First-principles data

r²SCAN run on Hg₄S₂SeTe (I-42m), Bi_Te, 1 of 4 replaced finished: unit-cell parameter a = 6.121 Å, c lattice constant = 12.55 Å, average nearest-neighbor distance at the 4-coordinate dopant site = 2.817 Å, relative change in volume per atom = 0.439 %